Simulation summary

Task: estimate the B3LYP-D4/C-PCM with no outer waters result for the [Co(C6H5O7)(OH)(H2O)2]²⁻ anion in water (distorted octahedral, quartet, ligand bound by 1 alcohol OH and 2 carboxyl O, protonated at coordinated alcohol O; ligand, in any protonation state: citrate).
Answer: d_min(Co–O_carboxyl) 2.059 Å, longest bonded Co–O(carboxy) distance 2.080 Å, bond length from Co to the ligand's alcohol OH 2.153 Å, Co–O distance to the hydroxido ligand 1.977 Å, r_min(Co–O_water) 2.175 Å and maximum Co–O(water) bond length 2.411 Å

Task: estimate the rev-vdW-DF2 result for N$_{2}$H$_{4}$* → NH$_{2}$NH* + H* on Mo(110) already carrying 1.7 × 10¹⁴ (CH$_{3}$)$_{3}$CN/cm² (1.75 nm² cell) (remark: this method missed its lab check on clean surfaces' barriers).
Answer: forward activation barrier from the adsorbed reactant 0.52 eV and reverse barrier referenced to the products adsorbed separately 1.87 eV

Q: What does ωB97M-V/C-PCM//B3LYP-D4 give for OH⁻-induced splitting of Si(OH)3-OSi(OH)3 (SiO2 model cluster) at its Si–O bond under aqueous conditions (6 further explicit waters, etchant at 1 mol/L, an alternative to the lowest path found, associative path) (remark: this method missed its lab check)?
A: The largest free energy barrier at 25 °C measured from the reactants or any preceding minimum is 69.2 kJ mol⁻¹.

Q: What does rev-vdW-DF2 give for the MgO(100)-supported In_4 cluster (bare support) (unreacted with the surface) (remark: the same calculation in r2SCAN+rVV10 missed its lab check)?
A: The energy of the heaped or upright form less the flat-lying form is 0.92 eV.

Q: What does transition-state theory on optB88-vdW//r²SCAN+rVV10 give for the reaction [C4H9S]* + MoO2Br2 → Br* + [C4H9S]MoO2Br* at a full inhibitor layer of butanethiol (bound by BuSH → C4H9S* + ½ H2; 5.6 per nm²), less one molecule per cell, on pristine TiN(100) (1.78 nm² cell, gas at 10 Pa) (remark: not checked against measurements; a higher saddle may lie on the way; from a constrained structure, not a true saddle; its electronic state is in doubt; the reference layer relaxed to a lower form; the top may be a constrained point on the way into the layer; with estimated vibrations)?
A: The Ea(from adsorbed state, 400 °C) in the Arrhenius rate law is 0.69 eV, the log10 of the first-order rate constant for reaction of the adsorbed species, in s⁻¹, at 400 °C is 7.1 and the log10 of the gross forward rate per site in s⁻¹ at 400 °C, not corrected for the reverse reaction is -2.6.

Q: What does optB88-vdW//r²SCAN+rVV10 give for the reaction Si-H* + HfCp(NMe2)3 → Si-NMe2* + HfH(C5H5)(NMe2)2 (HfCp(NMe2)3 = (cyclopentadienyl)tris(dimethylamido)hafnium) on Si(100)-(2×1), with one H on each dimer atom (1.18 nm² cell) (remark: r2SCAN+rVV10 missed its lab check on barriers; a lower path may exist)?
A: The activation energy Ea referenced to the adsorbed state is 1.11 eV and the apparent barrier (transition state vs. separated reactants) is 0.23 eV.

Q: What does B3LYP-D4/C-PCM give for the third transition state in the aqueous cleavage of the Si-O bond of Si(OH)2-O in the ring Si(OH)2O(SiH2O)4 (a cluster model of SiO2) by H3PO4 (3 further explicit waters, etchant at 1 mol/L, associative path; at this point: Si-O breaks)?
A: The distance between the central Si and the leaving O is 2.224 Å and the imaginary-mode frequency νi (magnitude) is 86 1/cm.

Q: What does transition-state theory on optB88-vdW//r²SCAN+rVV10 give for HfCl4 adsorbed on OH-terminated 4H-SiC(0001) (one OH per surface Si atom) (0.98 nm² cell) (remark: not checked against measurements; on the hexagonally stacked one of this polytype's two terraces)?
A: The Arrhenius activation energy of molecular desorption at 250 °C is 1.01 eV, the log10 of the molecular desorption rate constant in s⁻¹ at 150 °C is 6.0, the log10 of the molecular desorption rate constant in s⁻¹ at 250 °C is 8.3, the log10 of the molecular desorption rate constant in s⁻¹ at 350 °C is 9.9 and the log10 of the molecular desorption rate constant in s⁻¹ at 450 °C is 11.0.

Q: What does TASK on r²SCAN geometries give for In2O3 (space group Ia-3) with 4.17% of the O atoms replaced by F (1.9×10²¹ cm⁻³) (periodic array of neutral dopants, at the undoped r2SCAN lattice, no spin-orbit coupling) (remark: not checked against measurements)?
A: The Fermi level position with respect to the conduction band edge (EF − Ec) is 1.596 eV.

Q: What does a mean-field microkinetic model on rev-vdW-DF2 (worse than guessing on published processes) give for ABC-type thermal ALD of RuAl (A = RuCl4, B = Al(N(CH3)2)3, C = H2) on RuAl(100) with Al termination (doses: 10 Pa for 2 s then 100 Pa for 10 s then 100 Pa for 10 s, with 5 s purges) (remark: this model missed its lab check; growth from the precursor alone may be false; no growth of RuAl, with solid C favoured; that may be false, as this functional puts deposition too far uphill)?
A: The net Al gain per ALD cycle at a substrate temperature of 100 °C is 0.00 atoms/nm² and the net Ru gain per ALD cycle at a substrate temperature of 100 °C is 0.00 atoms/nm².

Task: estimate the scalar-relativistic r²SCAN result for an isolated pair of neutral S and W atoms (lowest electronic state found).
Answer: energy of the next electron configuration found above the lowest at 0.3 Å separation 0.66 eV, energy of the next electron configuration found above the lowest at 0.35 Å separation 0.14 eV, energy of the next electron configuration found above the lowest at 0.4 Å separation 0.20 eV, energy of the next electron configuration found above the lowest at 0.5 Å separation 0.90 eV, energy of the next electron configuration found above the lowest at 0.6 Å separation 0.25 eV and energy of the next electron configuration found above the lowest at 0.7 Å separation 0.19 eV

Q: What does LAK ΔSCF on r²SCAN geometries give for a Ga atom (with a share of the trapped electrons; neighbours O at 1.89 and 1.95 Å; H at 1.62 Å; nearest metal In at 2.61 Å; 1.59 Å from the defect) at an O vacancy holding one H (charge -1; as H on metal; the missing O was bonded to 1 In, 1 Ga and 1 Zn; nearest metals In at 1.5 Å, Ga at 1.6 Å, Ga at 2.6 Å, Ga at 3.5 Å and Ga at 3.6 Å) in InGaZnO4 with an amorphous structure (remark: not checked against measurements; a learned potential made the glass; the structure isn't a minimum in HSE06; metals trap two of the electrons, and in HSE06 such forms are almost never as stable as charge +1; without the cell's charged background, about 0.2 eV higher per unit of positive charge)?
A: The Ga 2p XPS binding energy shift vs. the mean over Ga atoms in the defect-free film is -0.62 eV.

Q: What does r²SCAN on r²SCAN+rVV10 geometries give for an N atom (in C2H6N; bonded to 2 C, and to Hf of the surface) of the adsorbed product of the step HfCp(NMe2)3 → Hf(C5H5)(NMe2)2* + NMe2* on clean m-HfO2(-111) (coverage 0.76 per nm²) (remark: the product may have lower forms)?
A: The ground-state Bader charge of N is -1.29 e, the N Bader charge (core-hole state, incl. hole charge) is -1.19 e and the gain in QTAIM electron population of the adsorbate due to the core hole (exaggerates the charge transfer) is 0.28.

Task: estimate the scalar-relativistic r²SCAN result for an isolated neutral Si–Lu atom pair (lowest electronic state found, positive if the Lu end is positive).
Answer: permanent dipole moment (PDM) at R = 0.25 Å 0.75 D, permanent dipole moment (PDM) at R = 0.3 Å -0.89 D, permanent dipole moment (PDM) at R = 0.35 Å 1.81 D, permanent dipole moment (PDM) at R = 0.4 Å 1.27 D, permanent dipole moment (PDM) at R = 0.45 Å 0.10 D and permanent dipole moment (PDM) at R = 0.5 Å -0.45 D

Task: estimate the ωB97M-V/C-PCM//B3LYP-D4 result for the aqueous cleavage of the Si-O bond of SiF3-OGe(OH)3 (a cluster model of SiGe's oxide) by HF with H3O⁺ (3 further explicit waters, etchant at 1 mol/L, its parts already together, associative path) (remark: this method missed its lab check; in ωB97M-V/SMD it lies below a neighboring minimum, so is no barrier from that side).
Answer: Gibbs free energy of TS3 (H transfer) relative to the separated reactants at 25 °C 37.3 kJ mol⁻¹

Task: estimate the binary-encounter-Bethe (BEB) theory on Hartree-Fock orbitals with an ωB97M-V threshold result for gaseous Ga(tBu)2 (name: bis(tert-butyl)gallium) (remark: not checked against measurements).
Answer: σ_ion (total, electron impact, 8 eV) 0.357 Å², σ_ion (total, electron impact, 10 eV) 0.968 Å², σ_ion (total, electron impact, 12 eV) 1.65 Å², σ_ion (total, electron impact, 15 eV) 3.67 Å², σ_ion (total, electron impact, 20 eV) 9.02 Å² and σ_ion (total, electron impact, 30 eV) 17.0 Å²

Task: estimate the HSE06 on r²SCAN geometries result for interstitial Li in a bond-switching model of normal-density amorphous SiO2 (charge +1, mean over cells) (remark: not checked against measurements; the glass is a bond-switching model).
Answer: energy barrier to migrate 10 Å from the most stable site 0.64 eV

Task: estimate the rev-vdW-DF2 result for oxygen interstitial in the subsurface region of CoSi2(111) (Si-terminated) (the most weakly bound atom of an adsorbed layer of 4.0 O atoms/nm² (2 per cell), with the others left on the surface, most stable site 2.58 to 5.16 Å deep) (remark: a whole plane shifted sideways, so it may depend on the slab's size).
Answer: lowest of the three vibrational frequencies of O (host atoms fixed) 240 1/cm, vibrational wavenumber of O in the frozen host (intermediate mode of three) 643 1/cm and O local vibrational mode (LVM) frequency, highest of three, host frozen 707 1/cm

Task: estimate the ωB97X-D3(BJ) result for gaseous Si(NCO)4⁺ (doublet, cation of: tetrakis(isocyanato)silane).
Answer: Hirshfeld partial charge on silicon 0.65 e, least positive Hirshfeld charge on one isocyanato ligand -0.03 e, most positive Hirshfeld charge on one isocyanato ligand 0.21 e, Hirshfeld spin on Si 0.01, lowest Hirshfeld spin population on one isocyanato ligand 0.00 and highest Hirshfeld spin population on one isocyanato ligand 0.49

Task: estimate the transition-state theory on r²SCAN+rVV10 result for the reaction MoO2Cl2 → MoO2Cl* + Cl* at a full inhibitor layer of aniline (bound by aniline → C6H6N* + ½ H2; 1.9 per nm²), less one molecule per cell, on clean Ru(0001) (1.57 nm² cell, gas at 10 Pa) (remark: not checked against measurements; an upper limit; with estimated vibrations).
Answer: log10 of the reaction probability per surface collision at 400 °C 0.0

Q: What does CCSD(T)//ωB97X-D3(BJ) give for the gas-phase dissociative ionization e⁻ + TiCl2Br → TiCl2 + Br⁺ + 2 e⁻ (remark: not checked against measurements)?
A: The thermodynamic threshold energy at 0 K is 15.55 eV.

Q: What does r²SCAN give for an O atom (of a hydroxyl; neighbours In at 2.16 Å (which has 6 O), Zn at 2.16 Å (5 O), Zn at 2.18 Å (5 O); H at 0.966 Å; 0.97 Å from the defect) at interstitial H (charge +1; as a hydroxyl; nearest metals Zn at 2.6 Å, Zn at 2.6 Å, In at 2.6 Å, Zn at 2.8 Å and Zn at 2.8 Å) in non-crystalline In–Ga–Zn oxide with [In]:[Ga]:[Zn] = 5:1:6 (remark: such values missed their lab check; a learned potential made the glass; includes a lasting rearrangement of the glass)?
A: The C_Q(¹⁷O) is -7.04 MHz and the ηQ is 0.61.

Q: What does TASK give for an N dangling bond (backed by two Ga and one Al) near the interface of Si3N4 on the polar faces of Al0.25Ga0.75N (1.0 Å into the Al0.25Ga0.75N from interface 2, the N face, (000-1), of Al0.25Ga0.75N against Si3N4) (remark: one site in one model; the defect moves or rebonds away from this site; the same calculation in HSE06 failed its lab check on Si and SiC)?
A: The (+1/-1) charge transition level above the VBM of Al0.25Ga0.75N is 1.04 eV.

Q: What does r²SCAN+rVV10 give for a short-circuited Rh(001)/BaTiO3(001)/Rh(001) capacitor with a tetragonal P4mm film (16 cation planes thick, ending in TiO2 below and BaO above, fcc Rh strained to fit the film, abrupt single-domain model, polarized toward the top interface) (remark: not checked against measurements)?
A: The fraction of the bulk out-of-plane polarization retained at the center of the film is 107 %.

Q: What does transition-state theory with Eckart tunneling on PBE0-D3(BJ)//ωB97X-D3(BJ) give for the gas-phase ligand exchange Cu(Me-amd) + Al(CH3)3 → Cu(CH3) + Al(Me-amd)(CH3)2 (Me-amd: N,N'-dimethylacetamidinate) (remark: not checked against measurements; in ωB97M-V at 300 °C it's limited by collisions, so only an upper bound; overstated, as the saddle lies below the reactants)?
A: The base-10 logarithm of the limiting high-pressure rate constant k∞ in cm³ molecule⁻¹ s⁻¹ at 100 °C is -9.5, the base-10 logarithm of the limiting high-pressure rate constant k∞ in cm³ molecule⁻¹ s⁻¹ at 200 °C is -9.4, the base-10 logarithm of the limiting high-pressure rate constant k∞ in cm³ molecule⁻¹ s⁻¹ at 300 °C is -9.4 and the base-10 logarithm of the limiting high-pressure rate constant k∞ in cm³ molecule⁻¹ s⁻¹ at 400 °C is -9.4.

Q: What does LAK + Boltzmann transport with a constant relaxation time give for LuPtSi (Pnma) (r2SCAN structure, axes b < a < c) (remark: the same calculation in r2SCAN missed its lab check on Hall coefficients for a constant mean free path; so anisotropic that a polycrystal's value can lie far from the mean)?
A: The ordinary low-field Hall coefficient RH for B ∥ a at 295 K (negative for electrons) is 6.12 ×10⁻¹⁰ m³/C, the ordinary low-field Hall coefficient RH for B ∥ b at 295 K (negative for electrons) is 1.04 ×10⁻¹⁰ m³/C, the weak-field ordinary Hall constant at 295 K for a c-axis field (positive if hole-like) is 3.32 ×10⁻¹⁰ m³/C and the direction-averaged ordinary low-field Hall coefficient RH at 295 K (negative for electrons) is 3.49 ×10⁻¹⁰ m³/C.

Q: What does optB86b-vdW give for a 5-layer stack of WS2 in AbA BcB CaC AcA CbC stacking (sites lettered from the bottom, anions in capitals) (remark: not checked against measurements)?
A: The lattice constant set equal to that of the freestanding monolayer is 3.168 Å, the per-interface interlayer cohesive energy is 25.18 meV/Å^2, the electrostatic potential jump from the vacuum below to the vacuum above is -172.6 mV and the 2D polarization Pz (+z upward, normal to the layers) is -1.528 pC/m.

Task: estimate the PBEsol ΔSCF on r²SCAN+rVV10 geometries result for a C atom (bonded to 3 H and C) of intact adsorbed EtCOOH on bare C54-TiSi2(001) (coverage 0.64 per nm²) (remark: not checked against measurements; the thin slab distorts; the surface is metastable, as it has a lower form; a bond of the surface opens).
Answer: C 1s BE shift referenced to C with 3 H and one C as bonded neighbours in propanoic acid vapour, after addition of the adsorbate-free substrate's work function -1.78 eV

Q: What does GGA-PBEsol give for perovskite SrTiO3 with 1 Al and 1 Nb both substituting for Ti per 8 formula units (lowest arrangement found, stress-free, space group Pm, pseudocubic axes a ≤ b ≤ c) (remark: not checked against measurements)?
A: The unit-cell edge length a is 3.883 Å, the lattice constant b is 3.883 Å, the c-axis lattice constant is 3.904 Å, the V/f.u. is 58.85 Å³ and the mean interoctahedral B–X–B bond angle is 171.8 deg.

Task: estimate the r²SCAN result for interstitial Mo in Si-rich a-SiN:H (13 at.% H) (charge +1, mean over cells) (remark: the glass is a bond-switching model; an electronic state is unsure).
Answer: total magnetic moment at the transition state of migration 3 μ_B, nearest-neighbor distance of Mo at the transition state of migration 2.04 Å and elastic strain energy of the glass network at the migration transition state 1.05 eV

Q: What does harmonic transition-state theory on rev-vdW-DF2 give for the elementary step Al(CH3O)I* + * → Al(CH3O)* + I* on Al3Ta(110) with Al termination (remark: this method missed its lab check on barriers; the surface itself rearranges)?
A: The log10 of the rate constant of the forward reaction in s⁻¹ at 200 °C is 4.1, the log10 of the rate constant of the forward reaction in s⁻¹ at 300 °C is 5.6 and the log10 of the rate constant of the forward reaction in s⁻¹ at 400 °C is 6.6.

Task: estimate the HSE06-D3//r²SCAN+rVV10 result for SiHCl3 on defective single-layer MoS2 (unsupported), with 1 in 16 S sites of the top S layer vacant (coverage 0.72 per nm², intact) (remark: not checked against measurements).
Answer: E_ads (negative for stable adsorption) -0.66 eV